With DFT (PBEsol), we obtain for ordered InSe0.5S0.5 (space group P2/m) (1/1 SL) (remark: doubtful: it relaxed to a cell whose proportions differ from the given one's by over 8%) an energy of formation of -0.49 eV per atom.
Calculations on BaPdRuSi2 (space group I-4m2) with PET-OMAD-S (machine-learned potential) yield an energy of formation of -0.67 eV per atom.